{"formula": "AlGaGeSiAs2", "sg": "#156", "xc": "r2SCAN", "lattice thermal conductivity along a at 300 K by the Boltzmann equation in r2SCAN [W/(m K)]": 49.82, "lattice thermal conductivity along b at 300 K by the Boltzmann equation in r2SCAN [W/(m K)]": 49.82, "lattice thermal conductivity along c at 300 K by the Boltzmann equation in r2SCAN [W/(m K)]": 31.82, "free path beyond which half of the heat is carried at 300 K by the Boltzmann equation in r2SCAN [nm]": 275.5, "mean lattice thermal conductivity with one isotope of each element at 300 K by the Boltzmann equation in r2SCAN [W/(m K)]": 46.95, "share of the heat-carrying phonons' scattering that is by four-phonon collisions at 300 K by the Boltzmann equation in r2SCAN [%]": 9.2}
{"formula": "Ca2PdV2O8", "sg": "C2/m", "xc": "HSE06", "calculated least direct gap [eV]": 3.67, "calculated band gap with spin-orbit coupling [eV]": 3.48}
{"formula": "Sc3CaO3N", "sg": "#221", "xc": "r2SCAN", "formation energy [eV per atom]": -2.9}
{"formula": "K3Cu5Se5", "sg": "Cmcm", "xc": "r2SCAN+rVV10", "volume [Å³ per atom]": 27}
{"formula": "ZnGeAs2 (zinc germanium arsenide)", "sg": "#115", "xc": "HSE06 with spin-orbit coupling", "separation of the Weyl points nearest the Fermi level by HSE06 [Å⁻¹]": 0.00, "log10 of the conduction electrons per cm³ at 300 K by HSE06": 17.5}
{"formula": "SmScO3 (samarium scandate)", "sg": "#62", "case": "(121) slab", "xc": "r2SCAN", "surface energy [J/m²]": 1.4}
{"formula": "NaLiZnS2", "sg": "P3m1", "xc": "r2SCAN", "volume [Å³ per atom]": 18}
{"formula": "CdSb2", "sg": "#14", "xc": "perturbation theory (r2SCAN)", "electronic permittivity, as AMSET was given it": 13.3}
{"formula": "Sr2Te5Cl2", "sg": "#63", "xc": "r2SCAN+rVV10", "net magnetic moment [μB per atom]": 0.0}
{"formula": "Ta2SnO6", "sg": "#75", "xc": "HSE06", "calculated least direct gap [eV]": 3.39, "calculated band gap with spin-orbit coupling [eV]": 3.19}
{"formula": "Sb2Se2S", "sg": "#62", "case": "(201) slab", "xc": "r2SCAN+rVV10", "surface energy [J/m²]": 0.3}
{"formula": "CuLa2SbSe4S", "sg": "#62", "xc": "r2SCAN+rVV10", "static dielectric constant": 42}
{"formula": "SnAl4GeTe2", "sg": "#121", "case": "wavelength: 248", "xc": "HSE06 with independent particles", "absorption coefficient at 248 nm on HSE06's bands [per μm]": 160.03, "electronic permittivity by independent particles on HSE06's bands": 9.70}
{"formula": "Co7Mn2Ge3", "sg": "#139", "xc": "r2SCAN", "formation energy [eV per atom]": -0.2}
{"formula": "Mg2Fe3GeSi2N8", "sg": "P1", "xc": "r2SCAN", "bulk modulus [GPa]": 180}
{"formula": "SnSr3Se2S2", "sg": "#8", "xc": "r2SCAN+rVV10", "calculated band gap [eV]": 0.9}
{"formula": "Ca3N", "sg": "R-3c", "case": "spin-orbit: if heavy", "xc": "r2SCAN", "phonon-limited resistivity at 300 K along the best direction in r2SCAN, with any correction for spin-orbit coupling [μΩ cm]": 6.73, "ratio of the highest to the lowest resistivity by direction in r2SCAN, with any correction for spin-orbit coupling": 4.38, "phonon-limited resistivity at 77 K by Ziman's formula [μΩ cm]": 2.07, "rise of the phonon-limited resistivity with temperature at 300 K in r2SCAN, with any correction for spin-orbit coupling [% per K]": 0.378, "Drude lifetime of the electrons at 300 K in r2SCAN, with any correction for spin-orbit coupling [fs]": 36.0, "plasma energy in r2SCAN, with any correction for spin-orbit coupling [eV]": 3.13}
{"formula": "MnPo", "sg": "#216", "xc": "r2SCAN+rVV10", "net magnetic moment [μB per atom]": 0.0}
{"formula": "ThLa2Si6CN10", "sg": "#35", "xc": "HSE06", "calculated band gap [eV]": 2.9}
{"formula": "2H-tungsten diselenide", "expt.": "density 9 g/cm³ (hexagonal)", "xc": "r2SCAN+D4", "density [g/cm³]": 9.09, "energy above competing phases [meV/atom]": -617}
{"formula": "B20 GaPd", "xc": "r2SCAN", "resistivity at 300 K of a square wire 8 nm wide in r2SCAN [μΩ cm]": 37.1}
{"formula": "ScZrN2", "sg": "P4/mmm", "xc": "anisotropic Eliashberg theory in r2SCAN", "superconducting temperature by anisotropic Eliashberg theory in r2SCAN [K]": 5.9}
{"formula": "Al4Na2O7", "sg": "#147", "xc": "PBEsol", "density [g/cm³]": 3.28, "energy above competing phases [meV/atom]": 36}
{"formula": "Zn7CoTe8", "sg": "Pmm2", "xc": "r2SCAN+rVV10", "net magnetic moment [μB per atom]": 0.0}